DFT results

With PET-OMat-S (machine-learned potential), we obtain for ZrHf3 [Pmm2] (biaxial ε∥ = -1.2%, (010) plane) a frequency of the lowest Γ-point optical mode (negative values denote imaginary frequencies) of 68.01 cm-1.

With DFT-PBE, we obtain for α-quartz silicon dioxide [P3_221] (uniaxial strain ∥ [0001]: +1%) a frequency of the lowest Γ-point optical mode (negative values denote imaginary frequencies) of 113.9 cm-1, a mean clamped-ion dielectric constant of 2.410, an orientationally averaged refractive index in the long-wavelength limit of 1.553 and an optical anisotropy Δn (ne − no) of 0.013. Experiment gives unstrained SiO2 (quartz, P3121) a refractive index of 1.553 (at 589.3 nm, 293 K) and a size of the birefringence of 0.009 (amethyst quartz). Experiment gives unstrained SiO2 (α-quartz, P3121) an electronic permittivity of 2.4.

With PET-OMat-S (machine-learned potential), we obtain for Mn2Pd3Ni3 [P4mm] a frequency of the lowest Γ-point optical mode (negative values denote imaginary frequencies) of 113.0 cm-1.

Calculations on SnHfPb2O6 [Pmm2] with MACE-MPA-0 (machine-learned potential) yield a frequency of the lowest Γ-point optical mode (negative values denote imaginary frequencies) of -62.04 cm-1.